Calculated properties

compound, symmetry, method, remark, energy of mixing from CdO and ZnO in the Fm-3m structure [meV/atom]
cubic Cd3O4Zn, Pm-3m, PBE+D3(BJ), doubtful: it includes the strain energy of another functional's geometry, 69.76